Computed values

formula & symmetry & functional & remark & result \\
\hline
tetragonal AgAl3As2Te2 & P-4m2 & DD-r2SCANH with spin-orbit coupling & - & excess of the least direct gap over the band gap by DD-r2SCANH 0.04 eV \\
rhombohedral iron silicide Fe3Si2(10-11) & R-3m & r2SCAN meta-GGA & - & surface energy 1.88 J/m² \\
CoP3 & Im-3 & HSE06 hybrid DFT & - & theoretical least direct gap 0.58 eV \\
triclinic Gd8Al7SbO24 & P-1 & r2SCAN meta-GGA & the magnetic order is undecided & magnetic moment 0.00 μB per atom \\
monoclinic LaAsS4 & P21/m & rev-vdW-DF2 & - & magnetic moment 0.00 μB per atom \\
monoclinic GaSb(BO3)2 & C2 & HSE06 hybrid DFT & - & theoretical band gap 5.35 eV \\
rhombohedral Ba2SrTeO6 & R-3 & an estimate of Ce³⁺'s light (r2SCAN+U ΔSCF and a learned potential's force constants, scaled to measurement) & - & estimated energy of Ce³⁺'s 5d-4f emission 2.95 eV \\
tetragonal lead zirconium oxide PbZrO4 & I41/a & HSE06 hybrid DFT & - & theoretical least direct gap 3.03 eV \\